{"formula": "ZnBeTe2 (11-20)", "sg": "R3m", "case": "slab: large", "xc": "the study of adsorption in HSE06+D4 (starting from r²SCAN's structures)", "adsorption energy of NH3 by HSE06+D4 [eV]": -1.70}
{"formula": "ScAlO3 (1 0 0)", "sg": "C2/m", "xc": "the study of adsorption in HSE06+D4 (starting from r²SCAN's structures)", "adsorption energy of NH3 by HSE06+D4 [eV]": -0.81}
{"formula": "CoGa5(BO3)6 (1 1 -1)", "sg": "P-1", "xc": "the study of adsorption in HSE06+D4 (starting from r²SCAN's structures)", "adsorption energy of NH3 by HSE06+D4 [eV]": -2.30}